First-principles data

LDA+U predicts that monoclinic Ni2Ge3O8 (space group C2/m, No. 12) has a spin-spiral wave vector magnitude q from the generalized Bloch theorem of 221 ° per nm.
LDA+U gives rhombohedral NiVF6 (space group R-3, No. 148) a spin-spiral wave vector magnitude q from the generalized Bloch theorem of 0 ° per nm.